DFT results

rev-vdW-DF2 run on SiO2(101) (α-cristobalite, 4.9 single silanols/nm²), band of the O-H stretch of hydrogen-bonded OH bonded to Si (2 modes per cell) at the reacting site before the step Hf-O-H* + TiCl4 → Hf-O-TiCl3* + HCl (earlier: HfCl4 binds at O-H and loses Cl as HCl, then H2O replaces the grafted group's Cl with OH, releasing HCl (three times)), 1.6 nm² surface cell finished: average length of the stretching bonds = 0.995 Å